At the HSE06 hybrid DFT level, Rh substituting for Co in MgCoGe (P4/nmm) (1 in 8) shows a substitution energy of -1.56 eV.

According to DFT (PBEsol), an Ir atom occupying a vanadium lattice site in zircon lutetium orthovanadate (1 in 6) has a substitution energy of 8.79 eV.

According to DFT (PBEsol), a Ca atom occupying a Nb lattice site in NbIr (P4/mmm) (1 in 16) (remark: doubtful) has a substitution energy of 2.01 eV.

According to PET-OMat-S (machine-learned potential), Hf substituting for Zr in CaZrMn4Si4 (P4/mmm) (1 in 4) has a substitution energy of 0.27 eV.

At the r2SCAN+SOC level, an Ir atom occupying a Ti lattice site in D019 trititanium aluminide (1 in 18) shows a substitution energy of -0.97 eV.

At the r2SCAN meta-GGA level, an O atom occupying a N lattice site in Hf5BN4 (I4/m) (1 in 12) shows a substitution energy of -1.24 eV.

At the SevenNet-l3i5 (machine-learned potential) level, a Cd atom occupying a Tl lattice site (site 1 of 4) in Tl4SiS4 (Cc) (1 in 16) shows a substitution energy of 0.26 eV.

At the HSE06 hybrid DFT level, a Ge atom occupying an As lattice site (site 2 of 3) in Ga7P4As3 (Cm) (1 in 9) (remark: doubtful: it includes the strain energy of another functional's geometry) shows a substitution energy of 1.77 eV.

According to r2SCAN+rVV10, a Co atom occupying an Al lattice site in FeSi-type PdAl (1 in 16) has a substitution energy of 2.36 eV.

According to PBEsol+D3, Ge substituting for P (site 2 of 4) in In5AlP4Sb2 (P1) (1 in 8) (remark: doubtful: it includes the strain energy of another functional's geometry) has a substitution energy of 1.13 eV.

According to r2SCAN meta-GGA, a B atom occupying a Ga lattice site in ordered In0.5Ga0.25Al0.25Sb (P-4m2) (1 in 4) has a substitution energy of 2.17 eV.

At the rVV10 level, a Ge atom occupying an Al lattice site (next to 6 Al and 8 Ru) in Ru3AuAl4 (Pmmm) (1 in 16) (remark: doubtful: it includes the strain energy of another functional's geometry) shows a substitution energy of 1.26 eV.

At the r2SCAN meta-GGA level, a Cd atom occupying a Ga lattice site (site 3 of 3) in Ca2Zn3Ga4Si (C222) (1 in 12) shows a substitution energy of 0.55 eV.

According to DFT (PBEsol), a Ge atom occupying a B lattice site in AlBN2 (P3m1) (1 in 9) has a substitution energy of 2.53 eV.

According to DFT (PBEsol), a Co atom occupying a Ni lattice site (next to 8 Ni and 4 V) in V4Ni5 (I4/mmm) (1 in 15) has a substitution energy of 0.17 eV.

According to MACE-MPA-0 (machine-learned potential), a Pd atom occupying a Rh lattice site in IrRh2Co4 (C2/m) (1 in 10) has a substitution energy of 0.18 eV.

According to r2SCAN meta-GGA, a Te atom occupying a Se lattice site in bismuth oxyselenide (I4/mmm) (1 in 5) has a substitution energy of 0.59 eV.

According to HSE06 hybrid DFT, Ge substituting for Sn in Sc4Au3Sn (R-3m) (1 in 4) has a substitution energy of -0.33 eV.

According to HSE06 hybrid DFT, As substituting for Sn (next to 4 Si) in Si2GeSn (P1) (1 in 8) (remark: doubtful: it includes the strain energy of another functional's geometry) has a substitution energy of -0.30 eV.

According to MACE-MPA-0+D3(BJ) (machine-learned potential), Ge substituting for Ga (site 2 of 2) in In2Ga3Sb5 (F222) (1 in 9) has a substitution energy of 0.81 eV.

According to HSE06 hybrid DFT, Sn substituting for Ge in Sc2Ge (P4/nmm) (1 in 8) has a substitution energy of 0.48 eV.

According to DFT-LDA, a Hg atom occupying a Na lattice site (site 3 of 3) in Na3InCl6 (R3) (1 in 9) (remark: doubtful: it includes the strain energy of another functional's geometry) has a substitution energy of 3.77 eV.

According to r2SCAN+rVV10, Zr substituting for Ti (site 2 of 2) in Ti4SnPN2 (P-6m2) (1 in 16) has a substitution energy of 0.13 eV.

At the PET-OMat-S (machine-learned potential) level, a vanadium atom occupying a Ti lattice site in Nb3TiC2Ge2 (P3m1) (1 in 4) shows a substitution energy of 0.85 eV.